formula; case; theory; remark; result
hydrogenated amorphous silicon carbonitride (SiCN:H) with 39% H (modelled as Si36N22C28H54); reaction Si-N + H2S → Si-SH + H-N of one molecule with one Si-N bond, at one 1.79 Å bond picked for a low product, with the attacked Si bonded to 4 N, and the leaving N to 3 Si at angles of 112° and 127° to the bond; r2SCAN+rVV10; "barely checked against measurements; the glass is a bond-switching model; probably about 0.2 eV too low, to judge by coupled cluster on molecules"; "saddle-point energy (isolated molecule + pristine glass taken as zero) 3.99 eV; transition-state energy above the molecule's lowest state beside the bond 4.42 eV"
a-MoO3 surface (4.1 OH nm⁻²) representing the native oxide of molybdenum; "reaction Hf(NMe2)4 → Hf(NMe2)3* + NMe2* (Hf(NMe2)4 = tetrakis(dimethylamido)hafnium) at a full inhibitor layer of (dimethylamino)trimethylsilane (bound by SiMe3(NMe2) + H* → SiC3H9* + C2H7N; 2.7 per nm²), lateral cell area: 1.46 nm²"; r2SCAN+rVV10; "not checked against measurements; a surface atom is drawn up, over an unknown barrier; from a constrained structure, not a true saddle; one patch of a glass that a learned potential made"; "TS energy relative to separated reactants -0.20 eV; activation energy from the adsorbed state 0.60 eV; ΔETS, inhibited minus uninhibited surface, each at its best site 1.06 eV"